pristine TiN(100), reaction [CHO2]* + MoCl5 → Cl* + [CHO2]MoCl4* at a full inhibitor layer of HCOOH (bound by HCOOH → CHO2* + ½ H2; 5.6 per nm²), lateral cell area 1.78 nm², under 10 Pa of gas | transition-state theory on r2SCAN+rVV10 (remark: not checked against measurements; each molecule is taken to wait as the bound ion; from a constrained structure, not a true saddle; its electronic state is in doubt; the adsorbed precursor is ionized, so this holds only at about one per cell; the product can fall back, so it assumes a further step that takes 1 s; with estimated vibrations) | log10 of the net rate per site in s⁻¹, ignoring competing reactions (250 °C) -1.6 | log10 of the net rate per site in s⁻¹, ignoring competing reactions (400 °C) -3.7 | log10 of the net rate per site in s⁻¹, ignoring competing reactions (550 °C) -5.7
pristine Ru(0001), reaction Ru(EtCp)(NC4H4) → C11H12NRu* + H* (by C-H scission; Ru(EtCp)(NC4H4) = (ethylcyclopentadienyl)(pyrrolyl)ruthenium) at a full inhibitor layer of (dimethylamino)trimethylsilane (bound by SiMe3(NMe2) → SiC5H14N* + ½ H2; 1.9 per nm²), lateral cell area 1.57 nm², under 10 Pa of gas | transition-state theory on optB88-vdW//r2SCAN+rVV10 (remark: not checked against measurements; assumes that the H is carried off; from a constrained structure, not a true saddle; the inhibitors move aside, over an unknown barrier; the top may be a constrained point on the way into the layer; with estimated vibrations) | log10 of the net rate per site in s⁻¹, ignoring competing reactions (150 °C) 1.2 | log10 of the net rate per site in s⁻¹, ignoring competing reactions (250 °C) 0.6 | log10 of the net rate per site in s⁻¹, ignoring competing reactions (350 °C) 0.2
m-ZrO<sub>2</sub>(-111) hydroxylated with 4.5 bridging OH nm⁻², reaction O-H* + Hf(NMe2)4 → O-Hf(NMe2)3* + HNMe2 (Hf(NMe2)4 = tetrakis(dimethylamido)hafnium) at a full inhibitor layer of trimethoxy(propyl)silane (bound by Si(nPr)(OMe)3 + H* → SiC5H13O2* + CH4O; 2.3 per nm²), less one molecule per cell,, lateral cell area 1.33 nm², under 10 Pa of gas | transition-state theory on r2SCAN+rVV10 (remark: not checked against measurements; with estimated vibrations) | log10 of the net rate per site in s⁻¹, ignoring competing reactions (150 °C) 4.1 | log10 of the net rate per site in s⁻¹, ignoring competing reactions (250 °C) 4.1 | log10 of the net rate per site in s⁻¹, ignoring competing reactions (350 °C) 4.0
amorphous Si<sub>3</sub>N<sub>4</sub> with 4.3 NH<sub>2</sub> and 4.3 NH per 100 Å² of surface, reaction N-H* + HfCp2Cl2 → N-Hf(C5H5)2Cl* + HCl (HfCp2Cl2 = dichlorobis(cyclopentadienyl)hafnium) at a full inhibitor layer of acetylacetone (enol) (bound by Hacac + NH2* → C5H7O2* + NH3; 3.4 per nm²), less one molecule per cell,, lateral cell area 1.16 nm², under 10 Pa of gas | transition-state theory on optB88-vdW//r2SCAN+rVV10 (remark: not checked against measurements; from a constrained structure, not a true saddle; its edge-sharing tetrahedra may be unusually reactive; one patch of a glass that a learned potential made; the products lie above the transition state; the slab has a lower form; with estimated vibrations) | log10 of the net rate per site in s⁻¹, ignoring competing reactions (150 °C) -21.4 | log10 of the net rate per site in s⁻¹, ignoring competing reactions (250 °C) -17.4 | log10 of the net rate per site in s⁻¹, ignoring competing reactions (350 °C) -14.9
pristine Cu(111), reaction [C2H5O]* + HfCp(NMe2)3 → NMe2* + [C2H5O]Hf(C5H5)(NMe2)2 (HfCp(NMe2)3 = (cyclopentadienyl)tris(dimethylamido)hafnium) at a full inhibitor layer of ethanol (bound by EtOH → C2H5O* + ½ H2; 4.7 per nm²), lateral cell area 1.48 nm², under 10 Pa of gas | transition-state theory on r2SCAN+rVV10 (remark: not checked against measurements; an unconfirmed saddle; the separated products may be too high; with estimated vibrations) | log10 of the net rate per site in s⁻¹, ignoring competing reactions (150 °C) -11.1 | log10 of the net rate per site in s⁻¹, ignoring competing reactions (250 °C) -9.5 | log10 of the net rate per site in s⁻¹, ignoring competing reactions (350 °C) -8.3
methylated a-SiO<sub>2</sub> (SiOCH model) with 2.8 Si-CH<sub>3</sub> and 1.4 OH per nm², reaction C-H* + RuO4 → C-(RuO4·H)* at a full inhibitor layer of (dimethylamino)dimethyl(octyl)silane (bound by SiMe2(nOct)(NMe2) + H* → SiC10H23* + C2H7N; 0.7 per nm²), lateral cell area 1.45 nm², under 10 Pa of gas | transition-state theory on HSE06-D3(BJ)//r2SCAN+rVV10 (remark: not checked against measurements; an unconfirmed saddle; one patch of a glass that a learned potential made; the product can fall back, so it assumes a further step that takes 1 s; the slab may have a lower form; with estimated vibrations) | log10 of the net rate per site in s⁻¹, ignoring competing reactions (150 °C) -7.6 | log10 of the net rate per site in s⁻¹, ignoring competing reactions (250 °C) -6.1 | log10 of the net rate per site in s⁻¹, ignoring competing reactions (350 °C) -5.0
a-HfO<sub>2</sub> (6.7 OH/nm²), reaction O-H* + MoOF4 → O-MoOF3* + HF, lateral cell area 1.19 nm², under 10 Pa of gas | transition-state theory on HSE06-D3(BJ)//r2SCAN+rVV10 (remark: r2SCAN+rVV10 missed its lab check on sticking probabilities; includes a rearrangement of the surface; one patch of a glass that a learned potential made; the adsorbed molecule has a nearly broken bond; the products lie above the transition state; the saddle covers only part of the step) | log10 of the net rate per site in s⁻¹, ignoring competing reactions (150 °C) 1.9 | log10 of the net rate per site in s⁻¹, ignoring competing reactions (250 °C) 4.1 | log10 of the net rate per site in s⁻¹, ignoring competing reactions (350 °C) 4.2 | log10 of the net rate per site in s⁻¹, ignoring competing reactions (450 °C) 4.2
amorphous WO3 with 4.1 OH per nm² (a model of tungsten's native oxide), reaction HfCp2Cl2 → Hf(C5H5)2Cl* + Cl* (HfCp2Cl2 = dichlorobis(cyclopentadienyl)hafnium), 1.46 nm² cell, gas at 10 Pa | transition-state theory on r2SCAN+rVV10 (remark: this method missed its lab check on sticking probabilities; a lower path may exist; one patch of a glass that a learned potential made; the product can fall back, so it assumes a further step that takes 1 s; with estimated vibrations) | log10 of the net rate per site in s⁻¹, ignoring competing reactions (150 °C) -3.4 | log10 of the net rate per site in s⁻¹, ignoring competing reactions (250 °C) -5.7 | log10 of the net rate per site in s⁻¹, ignoring competing reactions (350 °C) -7.2 | log10 of the net rate per site in s⁻¹, ignoring competing reactions (450 °C) -8.4
pristine W(110), reaction HfCp(OMe)3 → Hf(C5H5)(OMe)2* + OMe* (HfCp(OMe)3 = (cyclopentadienyl)trimethoxohafnium) at a full inhibitor layer of (dimethylamino)trimethylsilane (bound by SiMe3(NMe2) → SiC5H14N* + ½ H2; 2.0 per nm²), lateral cell area 1.48 nm², under 10 Pa of gas | transition-state theory on r2SCAN+rVV10 (remark: not checked against measurements; a product has no bond to the surface, and might desorb; from a constrained structure, not a true saddle; its electronic state is in doubt; the inhibitors move aside, over an unknown barrier; the product can fall back, so it assumes a further step that takes 1 s; with estimated vibrations) | log10 of the net rate per site in s⁻¹, ignoring competing reactions (150 °C) -28.0 | log10 of the net rate per site in s⁻¹, ignoring competing reactions (250 °C) -26.3 | log10 of the net rate per site in s⁻¹, ignoring competing reactions (350 °C) -25.1
bare amorphous Al2O3, reaction aniline → NHPh* + H* (by N-H scission), 1.11 nm² cell, gas at 10 Pa | transition-state theory on ωB97M-V//r2SCAN+rVV10 (remark: r2SCAN+rVV10 missed its lab check on sticking probabilities; one patch of a glass that a learned potential made; the product can fall back, so it assumes a further step that takes 1 s) | log10 of the net rate per site in s⁻¹, ignoring competing reactions (150 °C) 0.2 | log10 of the net rate per site in s⁻¹, ignoring competing reactions (250 °C) 0.3 | log10 of the net rate per site in s⁻¹, ignoring competing reactions (350 °C) 0.2 | log10 of the net rate per site in s⁻¹, ignoring competing reactions (450 °C) -1.2
bare Mo(110), reaction [C4H9S]* + HfCl4 → Cl* + [C4H9S]HfCl3 at a full inhibitor layer of butanethiol (bound by BuSH → C4H9S* + ½ H2; 5.9 per nm²), 1.54 nm² cell, gas at 10 Pa | transition-state theory on optB88-vdW//r2SCAN+rVV10 (remark: not checked against measurements; from a constrained structure, not a true saddle; the top may be a constrained point on the way into the layer; with estimated vibrations) | log10 of the net rate per site in s⁻¹, ignoring competing reactions (150 °C) -35.4 | log10 of the net rate per site in s⁻¹, ignoring competing reactions (250 °C) -28.7 | log10 of the net rate per site in s⁻¹, ignoring competing reactions (350 °C) -24.2
w-CoO(0001) with a bridging OH density of 5.7 × 10¹⁴ cm⁻² (Co native oxide model), reaction O-H* + Ru(tmm)(CO)3 → O-Ru(CO)3(tmm·H)* (Ru(tmm)(CO)3 = tricarbonyl(trimethylenemethane)ruthenium), lateral cell area 1.40 nm², under 10 Pa of gas | transition-state theory on r2SCAN+rVV10 (remark: this method missed its lab check on sticking probabilities; the product can fall back, so it assumes a further step that takes 1 s; the saddle may be that of another motion; with estimated vibrations) | log10 of the net rate per site in s⁻¹, ignoring competing reactions (150 °C) -7.3 | log10 of the net rate per site in s⁻¹, ignoring competing reactions (250 °C) -8.6 | log10 of the net rate per site in s⁻¹, ignoring competing reactions (350 °C) -9.4 | log10 of the net rate per site in s⁻¹, ignoring competing reactions (450 °C) -10.0